DFT results

r²SCAN gives the (10-10) Sc₆FeSb₂ surface in P-62m (Sc termination above Sb) an E_vac − EF of 3.28 eV. HSE06 predicts that a lead vacancy in Pb₂ZrTiO₆ (PZT 50/50) in R3m (crystallographic site 3a located at 0, 0, 0) has an E(+2/+1) - E_VBM of 0.48 eV, an E_CBM - E(+2/+1) of 3.43 eV, an E(+1/−2) - E_VBM of 0.50 eV and an E_CBM - E(+1/−2) of 3.41 eV.